r2SCAN on PBEsol geometries run on TiSi2 [Cmcm], randomly placed interstitial O atoms, 6.1 per 100 lattice sites, begun on the site that a later DFT search found finished: estimated relative weight of Ti states in the Fermi-level PDOS = 81 %, estimated relative weight of Si states in the Fermi-level PDOS = 17 %, estimated relative weight of O states in the Fermi-level PDOS = 2 %
r2SCAN on PBEsol geometries run on Al [Fm-3m, cubic], random substitution of aluminum by fluorine, defect-to-lattice-site ratio 12.0:100 (remark: the lattice partly rebuilt itself on relaxing) finished: estimated relative weight of Al states in the Fermi-level PDOS = 94 %, estimated relative weight of F states in the Fermi-level PDOS = 6 %
r2SCAN on PBEsol geometries run on Al3Sc [Pm-3m], randomly placed Sb atoms on Al sites, 2.9 per 100 lattice sites, or 4% of the Al sites finished: estimated relative weight of Sc states in the Fermi-level PDOS = 66 %, estimated relative weight of Al states in the Fermi-level PDOS = 31 %, estimated relative weight of Sb states in the Fermi-level PDOS = 3 %
PBEsol run on amorphous VSi2, melt-quenched, begun with parallel moments (remark: not fully relaxed; a learned potential made the glass) finished: approximate vanadium share of the summed partial densities of states at the Fermi energy = 87 %, approximate silicon share of the summed partial densities of states at the Fermi energy = 13 %